We ran r2SCAN+rVV10 on amorphous SiCaON (29.8 at.% Si, 6.1 at.% Ca, 60.9 at.% O and 3.2 at.% N) (remark: a learned potential made the glass; this method failed its lab check; its conductivities tend to be low) and found that its Allen-Feldman thermal conductivity (600 K) is 1.08 W/(m K).
When amorphous In74Si18Sn8 oxide is calculated with r2SCAN+rVV10 (remark: a learned potential made the glass), the Cahill-Pohl minimum thermal conductivity at 300 K is 0.91 W/(m K), the Cahill-Pohl minimum thermal conductivity at high temperature is 1.0 W/(m K), the longitudinal speed of sound is 5.01 km/s and the transverse speed of sound is 2.53 km/s.
We ran r2SCAN+rVV10 on amorphous tantalum titanium oxide (Ta0.87Ti0.13O2.435) (remark: a learned potential made the glass; this method failed its lab check; its conductivities tend to be low) and found that its Allen-Feldman thermal conductivity at 300 K is 0.714 W/(m K) and its thermal diffusivity at 300 K is 0.317 mm²/s.
When amorphous tungsten lead tellurium oxide (Te/(W+Pb+Te) = 0.38, Pb/(W+Pb+Te) = 0.22) is calculated with r2SCAN+rVV10 (remark: a learned potential made the glass), the mean Born charge (O) is -2.07 e, the mean Born charge (Pb) is 3.47 e, the mean Born charge (Te) is 4.42 e and the mean Born charge (W) is 5.15 e.
We ran r2SCAN with HSE06's shift on amorphous tantalum lanthanum hafnium oxide (La/(Ta+La+Hf) = 0.36, Hf/(Ta+La+Hf) = 0.24) (remark: a learned potential made the glass) and found that its computed Tauc gap is 5.012 eV and its refractive index at 633 nm is 2.089.
We ran r2SCAN+rVV10 on amorphous Si53Al47 oxynitride with 7% N (remark: a learned potential made the glass) and found that its electronic dielectric constant is 2.55 and its static dielectric constant is 5.96.
When amorphous Hf67Y19Zr14 oxynitride with 47% N is calculated with r2SCAN+rVV10 (remark: a learned potential made the glass), the harmonic heat capacity (100 K) is 0.122 J/(g K), the harmonic heat capacity (150 K) is 0.179 J/(g K), the harmonic heat capacity (200 K) is 0.224 J/(g K), the harmonic heat capacity (250 K) is 0.257 J/(g K), the harmonic heat capacity (300 K) is 0.282 J/(g K) and the harmonic heat capacity (400 K) is 0.312 J/(g K).
We ran r2SCAN+rVV10 on amorphous boron magnesium silicon oxide (Mg/(B+Mg+Si) = 0.31, Si/(B+Mg+Si) = 0.12) (remark: a learned potential made the glass) and found that its electronic dielectric constant is 2.39 and its static dielectric constant is 5.44.